First-principles data

CdGa2SnAs4 [I-42m] by r2SCAN+rVV10 → density 5.54 g/cm³, energy above competing phases 24 meV/atom, cohesive energy 3.17 eV/atom
As3Ge2Sn [C2/m], temperature: 300, mass of: Sn, mass: 72.6 by Boltzmann equation in r2SCAN+rVV10, with Sn's mass set to 72.6 → share of the lattice thermal conductivity that is tunnelling between modes at 300 K by the Boltzmann equation in r2SCAN, with one element's mass changed 0.49 %, share of the heat-carrying phonons' scattering that is by four-phonon collisions at 300 K by the Boltzmann equation in r2SCAN, with one element's mass changed 6.9 %, free path beyond which half of the heat is carried at 300 K by the Boltzmann equation in r2SCAN, with one element's mass changed 81.7 nm, lattice thermal conductivity along a at 300 K by the Boltzmann equation in r2SCAN, with one element's mass changed 4.50 W/(m K), lattice thermal conductivity along b at 300 K by the Boltzmann equation in r2SCAN, with one element's mass changed 22.51 W/(m K), lattice thermal conductivity along c at 300 K by the Boltzmann equation in r2SCAN, with one element's mass changed 6.11 W/(m K)
hafnium vanadium oxide Hf7VO16 [P1] by r2SCAN0 (remark: the magnetic order is undecided) → magnetic moment 0.04 μB/atom
sodium gallium telluride NaGaTe2 [I4/mcm], (110) face by the study of adsorption in HSE06 (starting from r2SCAN's structures) → adsorption energy of CO by HSE06 -0.16 eV